LaRhGe (110) (I4_1md, #109), d_slab = 12.2 Å by r²SCAN → mean nearest-neighbour distance 2.591 angstrom, slab thickness between the outermost nuclei 10.94 angstrom, minimum interatomic distance 2.410 angstrom
Y3Se2 (11-20) (R-3m, #166), d_slab = 7.8 Å by r²SCAN → mean nearest-neighbour distance 2.795 angstrom, slab thickness between the outermost nuclei 6.258 angstrom, minimum interatomic distance 2.731 angstrom
LaMn3Ge2 (10-10) (P6_3/mmc, #194), d_slab = 3.5 Å by PBEsol → mean nearest-neighbour distance 2.579 angstrom, slab thickness between the outermost nuclei 2.577 angstrom, minimum interatomic distance 2.430 angstrom
WV2IrO8 (Imm2), (100) surface, 9.8 Å film by PBEsol → mean nearest-neighbour distance 1.854 angstrom, slab thickness between the outermost nuclei 9.688 angstrom, minimum interatomic distance 1.692 angstrom
V5W4Cr (P4/mmm), (110) surface, 8.5 Å film by r²SCAN → mean nearest-neighbour distance 2.544 angstrom, slab thickness between the outermost nuclei 6.453 angstrom, minimum interatomic distance 2.395 angstrom
diindium pentatelluride (C2/m, #12), two-dimensional crystal, layer count 2 by HSE06+D3 → mean nearest-neighbour distance 2.802 angstrom, thickness between the outermost atoms 10.93 angstrom, average interlayer distance d 6.893 angstrom
Hf5Mn4Fe (110) (P4/mmm, #123), d_slab = 8.8 Å by r²SCAN → mean nearest-neighbour distance 2.678 angstrom, slab thickness between the outermost nuclei 7.079 angstrom, minimum interatomic distance 2.595 angstrom
Sr2Au2Bi, (110)-oriented slab, thickness t ≈ 14 Å (ordered-cell indices), Ca substitution at the outermost Sr sites by PBEsol → mean nearest-neighbour distance 2.949 angstrom, thickness between the outermost atoms 11.35 angstrom, minimum distance d_min from a substitution site to any atom in the rest of the slab 2.904 angstrom